| compound | system | theory | remark | ¹⁷O QCC (C_Q) [MHz] | quadrupolar asymmetry parameter ηQ |
|---|---|---|---|---|---|
| underdense amorphous InGaZnO4 of density 5.24 g/cm³ | O atom (bonded to 2 In and 1 Ga; 3.11 Å from the defect) at an O vacancy (charge +2; the missing O was bonded to 1 In, 1 Ga and 2 Zn; nearest metals In at 2.3 Å, Zn at 2.4 Å, Zn at 2.5 Å, Ga at 2.8 Å and Zn at 3.4 Å) | r2SCAN | such values missed their lab check; a learned potential made the glass | 6.07 | 0.38 |
| In-Ga-Zn oxide (amorphous, 1:1:2 metal atomic ratio) | O atom (neighbours Ga at 1.89 Å (which has 3 O), Zn at 1.98 Å (4 O), Zn at 2.07 Å (4 O), In at 2.27 Å (6 O); 2.43 Å from the defect) at an O vacancy (charge 0; the missing O was bonded to 2 Ga and 1 Zn; nearest metals Ga at 1.4 Å, Ga at 1.4 Å, Zn at 2.1 Å, In at 3.1 Å and Zn at 3.2 Å) | LAK on r2SCAN geometries | such values missed their lab check; a learned potential made the glass | -2.37 | 0.82 |